First-principles data

Formula  Symmetry  Method  Color coordinate L*  Redness (a*)  CIELAB b*  Chroma C*
Al2Pd3Nb  No. 123  r²SCAN  74  10  6  12